compound; symmetry; functional; maximum sphere-projected spin moment [μ_B]
BaV7O9; P4/mmm; r²SCAN+U; 1.42